DFT results

Task: estimate the PBE0-D3(BJ)/SMD//B3LYP-D4 result for OH⁻-mediated Si–O bond scission in the SiO2 model cluster Si(OH)F2-OSiH3 in water (3 extra explicit H2O, [etchant] = 1 M, associative pathway) (remark: this method missed its lab check).
Answer: relative Gibbs energy of the pre-reactive complex (25 °C, separated reactants as zero) -35.8 kJ/mol, free energy of activation from the separated reactants to the first transition state at 25 °C (Si–O bond formation with 2 hydrogen transfers) 19.4 kJ/mol, Gibbs free energy of the intermediate (adduct) relative to the separated reactants at 25 °C -48.9 kJ/mol, ΔG of TS2 vs. separated reactants (Si–O cleavage, 25 °C) 5.4 kJ/mol and relative Gibbs energy of the post-reaction complex (25 °C, separated reactants as zero) -42.2 kJ/mol

Q: What does r2SCAN+rVV10//rev-vdW-DF2 give for the elementary step CH3CCHC(CH2)O* + O* → CH2CCHC(CH2)O* + OH* on Mo(110) (remark: the same calculation in rev-vdW-DF2 missed its lab check)?
A: The E_act vs. separately adsorbed reactants is 1.57 eV.

Q: What does HISS give for an O vacancy with added N near the interface of amorphous Al2O3 on amorphous InGaZnO4 (1.4 Å into the amorphous Al2O3 from interface 2) (remark: one site in one model; not checked against measurements)?
A: The E_b(N) at constant q = +1 (vs. free N atom, E_b > 0 means bound) is 4.00 eV and the E_b(N) at constant q = 0 (vs. free N atom, E_b > 0 means bound) is 6.26 eV.

Q: What does DFT-r2SCAN give for hexagonal LuCd2 (P6/mmm, #191) (geometry optimized at the r²SCAN level) (remark: the lattice has imaginary phonons at 295 K in one or more functionals)?
A: The Fermi velocity averaged over the Fermi surface is 7.95 ×10⁵ m/s.

Task: estimate the ωB97M-V//ωB97X-D3(BJ) result for dissociative electron attachment to gas-phase CoF2(OH) forming OH⁻ and CoF2 (remark: not checked against measurements).
Answer: reaction threshold energy from thermochemistry at 0 K 0.30 eV

Task: estimate the optB88-vdW//rev-vdW-DF2 result for the reaction SiHI* → SiI* + H* on Si-terminated NiSi2(111) (remark: not checked against measurements).
Answer: reaction energy relative to isolated adsorbed species, without coadsorbate interactions -0.23 eV

Task: estimate the transition-state theory on PBEsol with r2SCAN+rVV10's prefactor result for one iridium atom adsorbed on the bare (0001) face of β-phase Si3N4 (remark: the same calculation in r2SCAN+rVV10 missed its lab check on barriers; the surface is metastable, as it has a lower form).
Answer: hop frequency per pathway in the easiest direction at 25 °C 1.3e-37 s⁻¹, hop frequency per pathway in the easiest direction at 100 °C 1.1e-27 s⁻¹, hop frequency per pathway in the easiest direction at 250 °C 2.5e-16 s⁻¹ and hop frequency per pathway in the easiest direction at 400 °C 4.8e-10 s⁻¹

Q: What does r2SCAN+rVV10 give for a shorted capacitor of tetragonal (P4mm) PbTiO3 (001) between SrO-ended SrRuO3(001) electrodes (9 cation planes thick, ending in TiO2, cubic perovskite SrRuO3 strained to fit the film, abrupt single-domain model, polarity named as it started) (remark: not checked against measurements; the film is so thin that its interfaces distort its middle; the film lost most of its polarization as it relaxed; sensitive to spin)?
A: The electric displacement field (D) at the film midplane is 1.0 μC cm⁻².